Cd3HgSe2S2 (space group Pm) by DFT (r2SCAN) (remark: doubtful: it includes the strain energy of another functional's geometry) => mixing enthalpy with respect to Pm Cd3HgSe4 and Pm Cd3HgS4 3.419 meV/atom
Cd3HgSeS3 (space group Pm) by PBE+D3(BJ) (remark: doubtful: it includes the strain energy of another functional's geometry) => mixing enthalpy with respect to Pm Cd3HgSe4 and Pm Cd3HgS4 8.467 meV/atom
Cd3HgSe3S (space group Pm) by DFT (PBE) => mixing enthalpy with respect to Pm Cd3HgSe4 and Pm Cd3HgS4 0.247 meV/atom